Computed values

indium sulphide (In₂S₃) in I4₁/amd, neutral v_In center, Wyckoff 8e, x = 0, y = 0.25, z = 0.2, indium-rich growth conditions / DFT-r2SCAN / formation energy 4.2 eV
YRuSi in Pnma, neutral v_Ru center, Ru-rich regime / DFT-r2SCAN / formation energy 1.5 eV
Fr2BeH4 in Pnma, neutral Fr vacancy, site 4c at 0.01 0.25 0.18, Fr-rich / DFT-r2SCAN / formation energy 3.2 eV
α-calcium fluoride, neutral v_F center, F-rich regime / DFT-r2SCAN / formation energy 7.0 eV
SrMnSbF in P4/nmm, neutral v_Sb center, Sb-rich regime / DFT-r2SCAN / formation energy 3.0 eV
patrónite (vanadium tetrasulfide), neutral Va_V center, V-rich regime / r2SCAN+rVV10 / formation energy 4.3 eV
Na₂CaUF₈ in I4̄m2, neutral v_Na center, 2a site (0, 0, 0), Na-rich conditions / r2SCAN+U / formation energy 4.2 eV
C₄H₈N₂O₃ in P2₁/c, neutral v_O center, Wyckoff 4e, x = 0.02, y = 0.2, z = 0.75, oxygen-rich growth conditions / r2SCAN+rVV10 / formation energy 4.5 eV